PET-MAD, by classical dynamics predicts that Bi₂₄O₃₇ (bismuth oxide) (space group P1) (element: O, temperature: 1200, vacancies: 2) has a log10 of O's tracer diffusion coefficient (or its upper limit) at 1200 K with 2% of its sites empty, in dynamics under a universal potential of -4.88 cm²/s, a log10 of O's ionic conductivity (or its upper limit) at 1200 K with 2% of its sites empty, in dynamics under a universal potential of 0.60 S/cm and an activation energy of O's diffusion with 2% of its sites empty, in dynamics under a universal potential of 0.40 eV.

PET-OMat, by classical dynamics predicts that Sr₆Cr₂Ge₃WO₁₈ (space group P-3m1) (element: O, temperature: 1200, vacancies: 2) has a log10 of O's tracer diffusion coefficient (or its upper limit) at 1200 K with 2% of its sites empty, in dynamics under a universal potential of -5.98 cm²/s, a log10 of O's ionic conductivity (or its upper limit) at 1200 K with 2% of its sites empty, in dynamics under a universal potential of -0.10 S/cm and an activation energy of O's diffusion with 2% of its sites empty, in dynamics under a universal potential of 0.31 eV.